Task: estimate the r²SCAN result for Pa1 S6 Sr2 V1 (P21/c).
Answer: electron effective mass at 8° from the c axis 4.0 mₑ, me* (8° from a*) 5.3 mₑ and electron effective mass along b 6.0 mₑ

Task: estimate the r²SCAN result for Ba3SrOs2O9 (P-3m1).
Answer: me* in the ab plane 1.5 mₑ and electron effective mass along the c axis 2.1 mₑ

Q: What does r²SCAN+rVV10 give for Cs2BiSb2 (Fmmm)?
A: The a-axis electron effective mass is 1.1 mₑ, the electron effective mass along b is 2.7 mₑ and the electron effective mass along the c axis is 6.7 mₑ.

Task: estimate the r²SCAN result for F6 Li2 Rh1 Tl1 (C2/c).
Answer: effective electron mass at 11° to the [10−1] direction 1.8 mₑ, electron effective mass along b 2.7 mₑ and electron effective mass at 25° from the c axis 5.6 mₑ

Task: estimate the r²SCAN+rVV10 result for Cu2 Mn1 Si1 Te4 (I-42m).
Answer: me* in the ab plane 1.4 mₑ and electron effective mass along the c axis 2.3 mₑ

Task: estimate the r²SCAN result for RbKCdH4 (Cmcm).
Answer: electron effective mass along the c axis 0.42 mₑ, electron effective mass along b 0.49 mₑ and a-axis electron effective mass 1.1 mₑ

Task: estimate the r²SCAN+rVV10 result for C15H11Br2N3Zn (C2/c).
Answer: electron effective mass at 10° from the c axis 3.6 mₑ, electron effective mass along b 6.5 mₑ and me* (10° from a*) 9.7 mₑ

Task: estimate the r²SCAN+rVV10 result for Cl8 Sr3 Tl2 (C2/m).
Answer: electron effective mass along b 0.53 mₑ, me* at 23° from the ab-plane normal 0.63 mₑ and [10−1]-direction electron mass 0.78 mₑ

Task: estimate the r²SCAN result for Bi2 Mo1 O6 (Pbca).
Answer: electron effective mass along b 0.23 mₑ and a-axis electron effective mass 0.31 mₑ

Task: estimate the r²SCAN result for As1 At1 Mn1 O2 (P21/m).
Answer: electron effective mass at 4° from the c axis 2.8 mₑ, electron effective mass along b 3.3 mₑ and me* (4° from a*) 17 mₑ

Q: What does r²SCAN+rVV10 give for Cl6 I1 Li2 Na1 (P1)?
A: The effective electron mass at 4° to the [1−11] direction is 1.3 mₑ, the effective electron mass at 12° to the [110] direction is 2.5 mₑ and the me* at 26° from the ab-plane normal is 17 mₑ.

Task: estimate the r²SCAN result for B5 Li1 O10 Sr2 (P21/m).
Answer: [10−1]-direction electron mass 0.54 mₑ, electron effective mass along b 0.70 mₑ and effective electron mass at 22° to the [101] direction 0.76 mₑ